DFT results

cadmium zinc sulfide (CdZnS2) in R3m, (11-20)-oriented surface, t_film = 3.9 Å by PBE+D3(BJ) -> electron affinity χ 3.61 eV